Calculated properties

Q: What does hybrid DFT (HSE06) give for As on Si's site next to a vacancy of Si in diamond cubic Si [Fd-3m]?
A: The magnetic moment (q = +1) is 0 Bohr magnetons and the magnetic moment (q = 0) is 1 Bohr magnetons.